Computed values

Crystal	Symmetry	Case	Method	Remark	Result
tetragonal CoRh₈	I4/mmm, no. 139	(110) slab, film 11.3 angstroms in thickness	MACE-MPA-0 (machine-learned potential)	not the ground state	E_surf 2.3 J/m^2
hexagonal In₂NiIrMg₄	P-6m2, no. 187	Mn(Mg) defect (next to 3 In, 3 Ir, 4 Mg and 1 Ni), 1 in every 16 substituted	r²SCAN	-	ΔE_sub 0.2 eV
tetragonal potassium manganese trichloride (KMnCl₃)	I4/mcm, no. 140	Br(Cl) defect (2-fold site), 1 in every 24 substituted	PBEsol0	-	computed largest Eg near the Fermi energy 5.864 eV; computed E_LUMO − E_HOMO 5.864 eV; net spin magnetisation per cell 0.000 μ_B; maximum atom-resolved spin moment 4.531 μ_B
O3-nickel(IV) oxide	-	-	LDA	-	effective mass of electrons 0.88 mₑ